Relaxed structures from a DFT study of Zr at the Σ9 (111)/(-1-15)[1-10] asymmetric tilt grain boundary in fcc Cu

They can include metastable forms and reference structures, such as a clean host or a free molecule. Learned potentials proposed many of the starting structures, and made any amorphous part.

A periodic cell (Cu215Zr), relaxed in r2SCAN with the first 36 atoms held:
216
Lattice="7.5851 0 0 0 13.1378 0 0 6.1468 25.0538" pbc="T T T"
Cu 1.896 10.55 0.314
Cu 4.425 10.55 0.314
Cu 6.953 10.55 0.314
Cu 0.632 3.901 0.611
Cu 3.16 3.901 0.611
Cu 5.689 3.901 0.611
Cu 0.632 8.397 0.719
Cu 3.16 8.397 0.719
Cu 5.689 8.397 0.719
Cu 0.632 12.744 0.746
Cu 3.16 12.744 0.746
Cu 5.689 12.744 0.746
Cu 1.896 1.789 0.836
Cu 4.425 1.789 0.836
Cu 6.953 1.789 0.836
Cu 1.896 6.117 0.781
Cu 4.425 6.117 0.781
Cu 6.953 6.117 0.781
Cu 0.632 15.671 23.063
Cu 3.16 15.671 23.063
Cu 5.689 15.671 23.063
Cu 1.896 9.427 23.231
Cu 4.425 9.427 23.231
Cu 6.953 9.427 23.231
Cu 0.632 18.055 23.549
Cu 3.16 18.055 23.549
Cu 5.689 18.055 23.549
Cu 0.632 11.553 23.761
Cu 3.16 11.553 23.761
Cu 5.689 11.553 23.761
Cu 0.632 7.413 23.896
Cu 3.16 7.413 23.896
Cu 5.689 7.413 23.896
Cu 1.896 13.727 23.872
Cu 4.425 13.727 23.872
Cu 6.953 13.727 23.872
Cu 0.636 9.892 2.619
Cu 3.164 9.892 2.618
Cu 5.693 9.892 2.619
Cu 1.899 12.018 2.737
Cu 4.428 12.02 2.739
Cu 6.956 12.02 2.74
Cu 0.636 1.067 2.836
Cu 3.164 1.068 2.837
Cu 5.692 1.068 2.836
Cu 1.902 3.278 2.787
Cu 4.431 3.28 2.786
Cu 6.959 3.28 2.786
Cu 0.635 5.43 2.795
Cu 3.165 5.429 2.794
Cu 5.693 5.431 2.797
Cu 1.9 7.656 2.754
Cu 4.429 7.657 2.753
Cu 6.957 7.657 2.753
Cu 1.905 9.137 4.733
Cu 4.434 9.137 4.732
Cu 6.963 9.137 4.732
Cu 0.641 6.92 4.8
Cu 3.17 6.92 4.798
Cu 5.698 6.922 4.799
Cu 0.641 11.301 4.779
Cu 3.169 11.301 4.778
Cu 5.698 11.302 4.78
Cu 0.642 2.538 4.861
Cu 3.171 2.538 4.863
Cu 5.699 2.541 4.861
Cu 1.906 4.719 4.86
Cu 4.434 4.718 4.864
Cu 6.961 4.718 4.865
Cu 1.905 13.479 4.85
Cu 4.434 13.481 4.851
Cu 6.961 13.481 4.85
Cu 0.642 8.393 6.805
Cu 3.171 8.393 6.804
Cu 5.699 8.395 6.803
Cu 1.906 10.572 6.835
Cu 4.433 10.571 6.834
Cu 6.963 10.571 6.834
Cu 1.908 1.802 6.924
Cu 4.438 1.804 6.923
Cu 6.963 1.804 6.923
Cu 0.644 3.975 6.937
Cu 3.17 3.975 6.938
Cu 5.699 3.975 6.942
Cu 1.906 6.189 6.863
Cu 4.435 6.191 6.865
Cu 6.961 6.19 6.867
Cu 0.641 12.757 6.878
Cu 3.173 12.757 6.878
Cu 5.7 12.757 6.879
Cu 0.647 5.451 8.913
Cu 3.174 5.453 8.914
Cu 5.702 5.452 8.915
Cu 1.911 7.673 8.864
Cu 4.443 7.678 8.866
Cu 6.964 7.678 8.867
Cu 0.645 9.833 8.895
Cu 3.175 9.833 8.894
Cu 5.703 9.837 8.896
Cu 1.912 12.032 8.897
Cu 4.443 12.031 8.9
Cu 6.967 12.031 8.9
Cu 4.437 3.222 9.049
Cu 6.97 3.223 9.047
Cu 0.644 14.224 8.971
Cu 3.179 14.225 8.97
Cu 5.705 14.222 8.979
Cu 1.911 3.219 9.054
Cu 0.647 6.976 10.882
Cu 3.186 6.977 10.883
Cu 5.709 6.969 10.888
Cu 0.655 11.293 10.91
Cu 3.18 11.292 10.91
Cu 5.711 11.298 10.925
Cu 1.914 4.713 10.955
Cu 4.445 4.71 10.954
Cu 6.966 4.71 10.953
Cu 1.917 9.166 11.009
Cu 4.454 9.172 11.025
Cu 6.966 9.172 11.026
Cu 1.916 13.499 10.96
Cu 4.441 13.486 10.977
Cu 6.976 13.486 10.979
Cu 0.65 15.704 11.344
Cu 3.179 15.703 11.344
Cu 5.707 15.696 11.295
Cu 0.631 5.526 12.844
Cu 3.185 5.526 12.846
Cu 5.7 5.524 12.865
Cu 1.912 7.65 12.936
Cu 1.914 11.911 12.9
Cu 4.433 11.875 12.917
Cu 6.982 11.874 12.92
Cu 4.453 7.687 12.961
Cu 6.953 7.685 12.961
Cu 1.918 14.421 13.183
Cu 4.469 14.451 13.174
Cu 6.956 14.451 13.177
Cu 0.644 9.773 13.278
Cu 3.171 9.773 13.26
Cu 5.701 9.82 13.417
Cu 1.907 3.627 13.71
Cu 4.434 3.651 13.768
Cu 6.966 3.653 13.771
Cu 0.607 12.924 14.693
Cu 3.228 12.93 14.689
Cu 5.71 12.854 14.706
Cu 1.905 5.995 14.818
Cu 4.431 6.14 14.842
Cu 6.965 6.135 14.842
Cu 1.888 8.327 15.232
Cu 4.394 8.595 15.254
Cu 6.975 8.585 15.255
Cu 0.654 15.219 15.286
Cu 3.173 15.222 15.285
Cu 5.706 15.189 15.285
Zr 1.923 10.845 15.557
Cu 4.51 10.994 15.766
Cu 6.911 10.984 15.758
Cu 0.626 4.368 16.004
Cu 3.186 4.369 16.003
Cu 5.697 4.381 15.976
Cu 1.917 13.477 16.732
Cu 4.441 13.457 16.738
Cu 6.974 13.456 16.738
Cu 0.635 6.863 16.808
Cu 3.17 6.867 16.806
Cu 5.695 6.924 16.795
Cu 5.692 9.307 17.33
Cu 0.611 9.241 17.351
Cu 3.19 9.243 17.358
Cu 4.44 15.847 17.386
Cu 6.959 15.846 17.386
Cu 1.907 15.86 17.394
Cu 0.633 11.656 17.921
Cu 3.188 11.658 17.924
Cu 5.704 11.676 17.937
Cu 1.903 5.138 18.045
Cu 4.439 5.143 18.039
Cu 6.95 5.143 18.038
Cu 0.647 14.17 18.785
Cu 3.174 14.17 18.787
Cu 5.702 14.168 18.781
Cu 1.903 7.615 18.869
Cu 4.444 7.61 18.88
Cu 6.945 7.612 18.878
Cu 1.902 9.991 19.404
Cu 4.434 9.988 19.427
Cu 6.956 9.988 19.425
Cu 0.637 16.591 19.429
Cu 3.172 16.592 19.43
Cu 5.696 16.594 19.431
Cu 1.904 12.392 19.947
Cu 4.437 12.398 19.967
Cu 6.958 12.397 19.966
Cu 5.692 5.839 20.086
Cu 0.633 5.853 20.07
Cu 3.164 5.852 20.071
Cu 1.906 14.956 20.848
Cu 4.436 14.951 20.845
Cu 6.961 14.951 20.844
Cu 0.638 8.378 21.007
Cu 3.162 8.38 21.009
Cu 5.693 8.383 21.023
Cu 0.636 10.764 21.451
Cu 3.156 10.764 21.451
Cu 5.689 10.77 21.458
Cu 1.897 17.288 21.51
Cu 4.423 17.281 21.516
Cu 6.957 17.281 21.514
Cu 0.641 13.167 21.9
Cu 3.166 13.166 21.9
Cu 5.696 13.173 21.912
Cu 1.897 6.536 22.054
Cu 4.423 6.536 22.055
Cu 6.955 6.535 22.054

A periodic cell (Cu215Zr), relaxed in r2SCAN with the first 36 atoms held:
216
Lattice="7.5851 0 0 0 13.1378 0 0 6.1468 25.0538" pbc="T T T"
Cu 1.896 10.55 0.314
Cu 4.425 10.55 0.314
Cu 6.953 10.55 0.314
Cu 0.632 3.901 0.611
Cu 3.16 3.901 0.611
Cu 5.689 3.901 0.611
Cu 0.632 8.397 0.719
Cu 3.16 8.397 0.719
Cu 5.689 8.397 0.719
Cu 0.632 12.744 0.746
Cu 3.16 12.744 0.746
Cu 5.689 12.744 0.746
Cu 1.896 1.789 0.836
Cu 4.425 1.789 0.836
Cu 6.953 1.789 0.836
Cu 1.896 6.117 0.781
Cu 4.425 6.117 0.781
Cu 6.953 6.117 0.781
Cu 0.632 15.671 23.063
Cu 3.16 15.671 23.063
Cu 5.689 15.671 23.063
Cu 1.896 9.427 23.231
Cu 4.425 9.427 23.231
Cu 6.953 9.427 23.231
Cu 0.632 18.055 23.549
Cu 3.16 18.055 23.549
Cu 5.689 18.055 23.549
Cu 0.632 11.553 23.761
Cu 3.16 11.553 23.761
Cu 5.689 11.553 23.761
Cu 0.632 7.413 23.896
Cu 3.16 7.413 23.896
Cu 5.689 7.413 23.896
Cu 1.896 13.727 23.872
Cu 4.425 13.727 23.872
Cu 6.953 13.727 23.872
Cu 0.636 9.881 2.623
Cu 3.165 9.881 2.623
Cu 5.693 9.885 2.623
Cu 1.9 12.008 2.722
Cu 4.428 12.016 2.731
Cu 6.956 12.015 2.732
Cu 0.636 1.073 2.821
Cu 3.165 1.073 2.82
Cu 5.693 1.073 2.822
Cu 1.902 3.285 2.78
Cu 4.431 3.285 2.782
Cu 6.958 3.284 2.783
Cu 0.638 5.432 2.801
Cu 3.165 5.431 2.801
Cu 5.694 5.434 2.789
Cu 1.901 7.655 2.755
Cu 4.428 7.654 2.757
Cu 6.958 7.653 2.756
Cu 1.905 9.12 4.748
Cu 4.433 9.123 4.745
Cu 6.963 9.123 4.745
Cu 0.642 2.549 4.849
Cu 3.171 2.55 4.847
Cu 0.643 6.919 4.808
Cu 3.167 6.917 4.808
Cu 5.699 6.921 4.804
Cu 0.641 11.28 4.761
Cu 3.169 11.28 4.761
Cu 5.697 11.289 4.769
Cu 1.905 13.472 4.796
Cu 4.433 13.491 4.815
Cu 6.96 13.492 4.817
Cu 5.698 2.55 4.857
Cu 1.906 4.72 4.873
Cu 4.441 4.726 4.861
Cu 6.957 4.725 4.862
Cu 0.643 8.386 6.837
Cu 3.169 8.385 6.837
Cu 5.698 8.394 6.83
Cu 1.906 10.534 6.841
Cu 4.435 10.537 6.839
Cu 6.962 10.537 6.839
Cu 0.641 12.726 6.786
Cu 3.176 12.727 6.788
Cu 5.7 12.758 6.808
Cu 1.911 1.783 6.869
Cu 4.435 1.823 6.903
Cu 6.968 1.825 6.903
Cu 1.904 6.197 6.88
Cu 4.437 6.209 6.868
Cu 6.958 6.21 6.868
Cu 0.629 3.994 6.957
Cu 3.182 3.994 6.955
Cu 5.698 3.997 6.955
Cu 1.913 12.017 8.797
Cu 4.459 12 8.798
Cu 6.952 11.999 8.798
Cu 5.702 5.512 8.921
Cu 0.623 5.559 8.925
Cu 3.195 5.562 8.922
Cu 1.909 7.723 8.909
Cu 4.448 7.731 8.899
Cu 6.954 7.731 8.9
Cu 0.6 14.093 8.865
Cu 3.225 14.095 8.867
Cu 5.705 14.171 8.912
Cu 0.646 9.842 8.994
Cu 3.174 9.841 8.993
Cu 5.703 9.842 8.998
Cu 4.504 3.197 9.104
Cu 6.901 3.197 9.111
Zr 1.91 3.168 9.318
Cu 0.65 11.57 10.807
Cu 3.179 11.568 10.807
Cu 5.707 11.578 10.817
Cu 4.417 4.848 10.925
Cu 6.987 4.851 10.928
Cu 5.702 7.153 10.95
Cu 1.909 5.076 11.018
Cu 0.627 7.223 10.96
Cu 3.193 7.224 10.961
Cu 1.911 13.8 10.96
Cu 4.427 13.78 10.982
Cu 6.982 13.779 10.98
Cu 4.454 9.45 11.248
Cu 1.917 9.458 11.257
Cu 6.966 9.452 11.251
Cu 5.706 15.928 11.628
Cu 0.647 15.98 11.778
Cu 3.183 15.977 11.777
Cu 1.913 11.897 12.818
Cu 4.438 11.907 12.822
Cu 6.973 11.906 12.822
Cu 0.611 5.584 12.915
Cu 3.199 5.582 12.915
Cu 5.696 5.562 12.864
Cu 1.902 7.773 13.043
Cu 4.439 7.783 13.047
Cu 6.949 7.782 13.047
Cu 1.92 14.376 13.299
Cu 4.462 14.383 13.307
Cu 6.962 14.383 13.305
Cu 0.646 9.922 13.657
Cu 3.176 9.922 13.655
Cu 5.705 9.931 13.654
Cu 1.908 3.673 13.879
Cu 4.452 3.66 13.877
Cu 6.949 3.659 13.876
Cu 0.65 12.713 14.723
Cu 3.176 12.713 14.724
Cu 5.706 12.703 14.732
Cu 1.903 6.117 14.887
Cu 4.446 6.113 14.891
Cu 6.945 6.112 14.89
Cu 0.646 15.128 15.329
Cu 3.177 15.127 15.33
Cu 5.705 15.12 15.348
Cu 1.916 8.51 15.363
Cu 4.446 8.506 15.365
Cu 6.971 8.506 15.365
Cu 1.908 10.898 15.824
Cu 4.434 10.894 15.824
Cu 6.968 10.894 15.825
Cu 5.695 4.345 16.035
Cu 0.636 4.352 16.017
Cu 3.169 4.351 16.016
Cu 1.909 13.417 16.73
Cu 4.435 13.415 16.73
Cu 6.968 13.415 16.731
Cu 0.641 6.878 16.855
Cu 3.172 6.879 16.855
Cu 5.699 6.877 16.865
Cu 0.644 9.273 17.393
Cu 3.171 9.273 17.393
Cu 5.701 9.275 17.39
Cu 1.905 15.825 17.4
Cu 4.43 15.824 17.405
Cu 6.965 15.824 17.405
Cu 0.639 11.651 17.933
Cu 3.167 11.651 17.933
Cu 5.696 11.653 17.933
Cu 1.902 5.122 18.055
Cu 4.427 5.121 18.061
Cu 6.962 5.121 18.062
Cu 3.169 14.15 18.779
Cu 0.641 14.151 18.78
Cu 5.697 14.151 18.779
Cu 1.905 7.615 18.904
Cu 4.434 7.617 18.905
Cu 6.963 7.618 18.905
Cu 1.901 9.989 19.448
Cu 4.43 9.99 19.447
Cu 6.957 9.99 19.447
Cu 0.639 16.58 19.438
Cu 3.164 16.58 19.438
Cu 5.694 16.579 19.436
Cu 1.9 12.389 19.962
Cu 4.428 12.39 19.962
Cu 6.957 12.391 19.962
Cu 0.636 5.84 20.084
Cu 3.163 5.841 20.084
Cu 5.692 5.84 20.082
Cu 1.902 14.943 20.842
Cu 4.431 14.944 20.841
Cu 6.96 14.945 20.842
Cu 0.637 8.381 21.038
Cu 3.165 8.38 21.037
Cu 5.694 8.382 21.038
Cu 0.629 10.77 21.465
Cu 3.158 10.769 21.465
Cu 5.686 10.77 21.465
Cu 1.897 17.276 21.517
Cu 4.426 17.276 21.517
Cu 6.953 17.276 21.517
Cu 0.637 13.168 21.907
Cu 3.165 13.168 21.906
Cu 5.693 13.169 21.906
Cu 1.897 6.529 22.058
Cu 4.426 6.528 22.058
Cu 6.953 6.529 22.057

A periodic cell (Cu215Zr), relaxed in r2SCAN with the first 36 atoms held:
216
Lattice="7.5851 0 0 0 13.1378 0 0 6.1468 25.0538" pbc="T T T"
Cu 1.896 10.55 0.314
Cu 4.425 10.55 0.314
Cu 6.953 10.55 0.314
Cu 0.632 3.901 0.611
Cu 3.16 3.901 0.611
Cu 5.689 3.901 0.611
Cu 0.632 8.397 0.719
Cu 3.16 8.397 0.719
Cu 5.689 8.397 0.719
Cu 0.632 12.744 0.746
Cu 3.16 12.744 0.746
Cu 5.689 12.744 0.746
Cu 1.896 1.789 0.836
Cu 4.425 1.789 0.836
Cu 6.953 1.789 0.836
Cu 1.896 6.117 0.781
Cu 4.425 6.117 0.781
Cu 6.953 6.117 0.781
Cu 0.632 15.671 23.063
Cu 3.16 15.671 23.063
Cu 5.689 15.671 23.063
Cu 1.896 9.427 23.231
Cu 4.425 9.427 23.231
Cu 6.953 9.427 23.231
Cu 0.632 18.055 23.549
Cu 3.16 18.055 23.549
Cu 5.689 18.055 23.549
Cu 0.632 11.553 23.761
Cu 3.16 11.553 23.761
Cu 5.689 11.553 23.761
Cu 0.632 7.413 23.896
Cu 3.16 7.413 23.896
Cu 5.689 7.413 23.896
Cu 1.896 13.727 23.872
Cu 4.425 13.727 23.872
Cu 6.953 13.727 23.872
Cu 0.635 9.904 2.616
Cu 3.162 9.904 2.616
Cu 5.692 9.905 2.617
Cu 1.899 12.034 2.735
Cu 4.427 12.033 2.733
Cu 6.955 12.034 2.736
Cu 0.635 1.088 2.825
Cu 3.163 1.089 2.826
Cu 5.692 1.089 2.825
Cu 1.901 3.301 2.779
Cu 4.429 3.301 2.782
Cu 6.958 3.301 2.779
Cu 3.165 5.449 2.801
Cu 5.691 5.449 2.801
Cu 0.636 5.45 2.8
Cu 1.898 7.672 2.754
Cu 4.428 7.671 2.755
Cu 6.957 7.671 2.755
Cu 1.904 9.158 4.739
Cu 4.432 9.16 4.736
Cu 6.961 9.158 4.739
Cu 0.64 2.577 4.849
Cu 0.641 6.95 4.807
Cu 3.166 6.952 4.802
Cu 5.699 6.952 4.803
Cu 0.639 11.322 4.768
Cu 3.168 11.324 4.771
Cu 5.695 11.325 4.772
Cu 1.903 13.514 4.821
Cu 4.432 13.517 4.821
Cu 6.96 13.515 4.822
Cu 3.168 2.576 4.852
Cu 5.698 2.576 4.852
Cu 1.904 4.75 4.867
Cu 4.433 4.751 4.875
Cu 6.96 4.75 4.867
Cu 0.639 8.428 6.825
Cu 3.174 8.432 6.822
Cu 5.692 8.432 6.823
Cu 1.905 10.598 6.831
Cu 4.432 10.601 6.836
Cu 6.96 10.598 6.831
Cu 0.641 12.796 6.822
Cu 3.171 12.805 6.825
Cu 5.697 12.805 6.826
Cu 1.905 1.846 6.895
Cu 6.964 1.846 6.896
Cu 4.435 1.854 6.907
Cu 0.641 4.026 6.943
Cu 1.904 6.235 6.872
Cu 6.962 6.235 6.871
Cu 4.434 6.25 6.862
Cu 3.17 4.02 6.95
Cu 5.697 4.02 6.951
Cu 1.914 12.099 8.816
Cu 4.439 12.107 8.822
Cu 6.965 12.099 8.817
Cu 0.645 5.533 8.931
Cu 3.193 5.537 8.896
Cu 5.682 5.537 8.896
Cu 1.926 7.738 8.884
Cu 4.437 7.741 8.933
Cu 6.948 7.738 8.887
Cu 0.644 9.868 8.928
Cu 3.174 9.877 8.928
Cu 5.7 9.877 8.928
Cu 0.647 14.26 8.926
Cu 3.177 14.278 8.937
Cu 5.702 14.278 8.938
Cu 1.905 3.244 9.026
Cu 6.974 3.244 9.028
Cu 4.44 3.272 9.093
Cu 1.991 4.758 10.849
Cu 6.884 4.76 10.85
Cu 3.187 11.446 10.797
Cu 5.699 11.446 10.798
Cu 0.65 11.453 10.79
Cu 0.647 7.221 10.895
Cu 1.909 13.616 10.937
Cu 6.973 13.617 10.938
Cu 4.438 4.809 10.955
Cu 3.155 7.076 10.972
Cu 5.721 7.073 10.973
Cu 4.441 13.625 10.952
Cu 4.445 9.316 11.164
Cu 1.927 9.367 11.167
Cu 6.963 9.367 11.172
Cu 0.647 15.829 11.523
Cu 3.177 15.783 11.481
Cu 5.703 15.784 11.482
Cu 1.912 11.82 12.792
Cu 6.97 11.824 12.792
Cu 4.441 11.859 12.793
Zr 0.643 5.492 12.873
Cu 3.22 5.533 12.919
Cu 5.65 5.532 12.921
Cu 1.936 7.844 13.058
Cu 4.428 7.779 13.068
Cu 6.919 7.838 13.06
Cu 1.918 14.269 13.234
Cu 4.446 14.328 13.247
Cu 6.974 14.271 13.235
Cu 0.647 9.923 13.723
Cu 3.191 9.941 13.729
Cu 5.689 9.942 13.729
Cu 1.988 3.465 13.793
Cu 6.884 3.465 13.796
Cu 4.435 3.567 13.786
Cu 0.649 12.636 14.702
Cu 3.178 12.638 14.703
Cu 5.705 12.64 14.703
Cu 4.438 6.102 14.937
Cu 6.889 6.15 14.97
Cu 1.989 6.152 14.967
Cu 0.648 15.048 15.285
Cu 3.192 15.026 15.316
Cu 5.687 15.028 15.316
Cu 1.921 8.508 15.405
Cu 4.448 8.489 15.406
Cu 6.975 8.507 15.404
Cu 0.644 4.306 15.878
Cu 1.908 10.876 15.878
Cu 4.438 10.875 15.882
Cu 6.966 10.876 15.878
Cu 3.174 4.272 15.955
Cu 5.695 4.272 15.957
Cu 4.438 13.349 16.73
Cu 1.908 13.37 16.714
Cu 6.968 13.371 16.713
Cu 0.648 6.866 16.889
Cu 3.198 6.88 16.94
Cu 5.683 6.878 16.941
Cu 0.646 9.254 17.434
Cu 3.175 9.259 17.437
Cu 5.705 9.259 17.435
Cu 1.897 15.79 17.356
Cu 4.435 15.777 17.37
Cu 6.973 15.79 17.357
Cu 1.901 5.071 18.003
Cu 4.433 5.063 18.015
Cu 6.967 5.071 18.002
Cu 0.639 11.637 17.964
Cu 3.163 11.633 17.97
Cu 5.702 11.634 17.97
Cu 0.641 14.131 18.762
Cu 3.166 14.13 18.761
Cu 5.7 14.131 18.762
Cu 1.906 7.602 18.944
Cu 6.968 7.603 18.944
Cu 4.437 7.616 18.983
Cu 0.639 16.554 19.408
Cu 3.164 16.551 19.41
Cu 5.698 16.551 19.409
Cu 1.899 9.979 19.48
Cu 4.432 9.986 19.473
Cu 6.962 9.98 19.48
Cu 1.899 12.39 19.977
Cu 4.429 12.393 19.977
Cu 6.958 12.39 19.977
Cu 0.637 5.801 20.057
Cu 3.164 5.8 20.056
Cu 5.695 5.8 20.056
Cu 1.902 14.933 20.827
Cu 4.431 14.935 20.827
Cu 6.96 14.934 20.827
Cu 0.639 8.376 21.068
Cu 3.162 8.384 21.076
Cu 5.7 8.384 21.076
Cu 0.631 10.774 21.477
Cu 3.162 10.775 21.476
Cu 5.686 10.775 21.477
Cu 1.897 17.259 21.506
Cu 4.426 17.259 21.506
Cu 6.955 17.259 21.506
Cu 0.636 13.172 21.913
Cu 3.165 13.174 21.912
Cu 5.694 13.174 21.912
Cu 1.898 6.508 22.044
Cu 4.426 6.512 22.043
Cu 6.954 6.509 22.044

A slab (Cu215Zr), relaxed in r2SCAN with the first 36 atoms held:
216
Lattice="7.5851 0 0 0 13.1378 0 0 0 36.36" pbc="T T F"
Cu 0.634 2.524 16.839
Cu 3.162 2.524 16.839
Cu 5.69 2.524 16.839
Cu 1.898 9.424 17.022
Cu 4.426 9.424 17.022
Cu 6.955 9.424 17.022
Cu 0.634 4.901 17.358
Cu 3.162 4.901 17.358
Cu 5.69 4.901 17.358
Cu 0.634 11.555 17.568
Cu 3.162 11.555 17.568
Cu 5.69 11.555 17.568
Cu 1.898 0.599 17.704
Cu 4.426 0.599 17.704
Cu 6.955 0.599 17.704
Cu 0.634 7.413 17.713
Cu 3.162 7.413 17.713
Cu 5.69 7.413 17.713
Cu 1.898 3.541 19.184
Cu 4.426 3.541 19.184
Cu 6.955 3.541 19.184
Cu 0.634 10.026 19.457
Cu 3.162 10.026 19.457
Cu 5.69 10.026 19.457
Cu 0.634 1.389 19.61
Cu 3.162 1.389 19.61
Cu 5.69 1.389 19.61
Cu 0.634 5.734 19.612
Cu 3.162 5.734 19.612
Cu 5.69 5.734 19.612
Cu 1.898 12.249 19.642
Cu 4.426 12.249 19.642
Cu 6.955 12.249 19.642
Cu 1.898 7.91 19.709
Cu 4.426 7.91 19.709
Cu 6.955 7.91 19.709
Cu 0.625 5.905 6.43
Cu 3.207 5.908 6.429
Cu 1.917 11.781 6.448
Cu 5.709 5.817 6.481
Cu 4.439 11.957 6.466
Cu 6.982 11.956 6.464
Cu 1.914 8.035 6.794
Cu 4.469 8.044 6.798
Cu 6.945 8.044 6.799
Cu 1.915 1.005 6.987
Cu 4.405 1.333 7.021
Cu 7.012 1.328 7.02
Zr 1.916 3.651 7.23
Cu 4.501 3.842 7.589
Cu 6.913 3.839 7.586
Cu 0.637 10.084 7.612
Cu 3.201 10.084 7.611
Cu 5.712 10.143 7.605
Cu 0.637 12.65 8.403
Cu 3.195 12.651 8.403
Cu 5.708 12.74 8.372
Cu 1.916 6.191 8.496
Cu 4.441 6.198 8.51
Cu 6.975 6.196 8.51
Cu 0.642 2.01 9.02
Cu 3.181 2.01 9.02
Cu 5.705 2.066 9.007
Cu 1.92 8.566 9.162
Cu 4.45 8.572 9.163
Cu 6.975 8.571 9.163
Cu 0.655 4.413 9.718
Cu 3.172 4.414 9.72
Cu 1.915 10.962 9.719
Cu 4.455 10.97 9.722
Cu 6.96 10.971 9.722
Cu 5.706 4.448 9.781
Cu 1.912 0.295 10.422
Cu 4.452 0.297 10.436
Cu 6.957 0.297 10.436
Cu 0.652 6.88 10.556
Cu 3.178 6.882 10.557
Cu 5.708 6.89 10.563
Cu 1.909 2.719 11.096
Cu 4.438 2.723 11.106
Cu 6.967 2.724 11.106
Cu 0.651 9.29 11.193
Cu 3.177 9.291 11.193
Cu 5.706 9.294 11.199
Cu 1.908 5.142 11.814
Cu 4.433 5.152 11.83
Cu 6.969 5.152 11.83
Cu 0.643 11.705 11.767
Cu 3.172 11.705 11.766
Cu 5.7 11.702 11.781
Cu 0.643 1.035 12.501
Cu 3.17 1.034 12.499
Cu 5.7 1.041 12.506
Cu 1.91 7.613 12.65
Cu 4.438 7.616 12.653
Cu 6.967 7.617 12.654
Cu 0.643 3.451 13.176
Cu 3.168 3.451 13.176
Cu 5.698 3.458 13.178
Cu 1.905 10.009 13.241
Cu 4.431 10.007 13.242
Cu 6.965 10.009 13.242
Cu 1.903 12.437 13.78
Cu 4.431 12.44 13.781
Cu 6.96 12.44 13.782
Cu 0.643 5.851 13.868
Cu 3.167 5.851 13.868
Cu 5.698 5.858 13.874
Cu 1.904 1.812 14.59
Cu 4.433 1.813 14.591
Cu 6.96 1.813 14.592
Cu 0.642 8.381 14.81
Cu 3.167 8.381 14.807
Cu 5.697 8.384 14.809
Cu 1.901 4.138 15.293
Cu 4.43 4.141 15.29
Cu 6.957 4.141 15.29
Cu 0.634 10.787 15.261
Cu 3.162 10.786 15.261
Cu 5.69 10.787 15.261
Cu 0.639 0.063 15.728
Cu 3.166 0.062 15.728
Cu 5.694 0.062 15.73
Cu 1.901 6.529 15.861
Cu 4.427 6.533 15.862
Cu 6.959 6.533 15.862
Cu 0.64 2.891 21.511
Cu 3.168 2.891 21.511
Cu 5.697 2.891 21.511
Cu 1.904 0.658 21.644
Cu 4.432 0.658 21.645
Cu 6.96 0.658 21.645
Cu 1.903 5.021 21.62
Cu 4.431 5.021 21.62
Cu 6.96 5.021 21.62
Cu 1.904 9.425 21.643
Cu 4.432 9.425 21.642
Cu 6.961 9.425 21.642
Cu 0.639 7.205 21.715
Cu 3.167 7.205 21.715
Cu 5.695 7.205 21.716
Cu 0.64 11.578 21.663
Cu 3.168 11.578 21.662
Cu 5.696 11.579 21.662
Cu 1.913 2.143 23.637
Cu 4.441 2.143 23.637
Cu 6.969 2.143 23.637
Cu 0.647 4.309 23.671
Cu 3.175 4.309 23.671
Cu 5.704 4.309 23.67
Cu 1.91 6.488 23.738
Cu 4.439 6.487 23.738
Cu 6.967 6.488 23.738
Cu 0.648 8.693 23.722
Cu 3.176 8.693 23.722
Cu 5.705 8.693 23.721
Cu 1.911 10.878 23.722
Cu 4.439 10.878 23.721
Cu 6.968 10.878 23.721
Cu 0.647 13.072 23.698
Cu 3.175 13.072 23.698
Cu 5.704 13.072 23.698
Cu 0.648 1.405 25.727
Cu 3.176 1.405 25.727
Cu 5.705 1.405 25.727
Cu 1.911 3.587 25.738
Cu 4.44 3.587 25.738
Cu 6.968 3.587 25.738
Cu 0.648 5.765 25.781
Cu 3.176 5.766 25.781
Cu 5.704 5.765 25.781
Cu 1.912 7.96 25.786
Cu 4.441 7.96 25.785
Cu 6.969 7.96 25.785
Cu 0.647 10.152 25.782
Cu 3.176 10.152 25.782
Cu 5.704 10.153 25.783
Cu 1.911 12.347 25.767
Cu 4.44 12.347 25.767
Cu 6.968 12.347 25.767
Cu 1.922 0.68 27.8
Cu 4.45 0.68 27.8
Cu 6.979 0.68 27.8
Cu 0.657 2.864 27.798
Cu 3.185 2.864 27.798
Cu 5.713 2.864 27.798
Cu 1.921 5.046 27.828
Cu 4.449 5.046 27.827
Cu 6.978 5.046 27.827
Cu 0.657 7.237 27.84
Cu 3.186 7.237 27.84
Cu 5.714 7.237 27.84
Cu 1.921 9.429 27.84
Cu 4.449 9.429 27.839
Cu 6.978 9.429 27.839
Cu 0.657 11.622 27.826
Cu 3.185 11.622 27.826
Cu 5.714 11.622 27.827
Cu 1.925 2.137 29.845
Cu 4.454 2.137 29.845
Cu 6.982 2.137 29.845
Cu 0.66 4.319 29.862
Cu 3.189 4.319 29.863
Cu 5.717 4.319 29.863
Cu 1.926 6.509 29.879
Cu 4.454 6.509 29.879
Cu 6.982 6.509 29.878
Cu 0.661 8.702 29.881
Cu 3.189 8.702 29.881
Cu 5.718 8.702 29.881
Cu 1.925 10.897 29.871
Cu 4.454 10.897 29.871
Cu 6.982 10.897 29.872
Cu 0.662 13.089 29.85
Cu 3.19 13.09 29.851
Cu 5.719 13.089 29.851
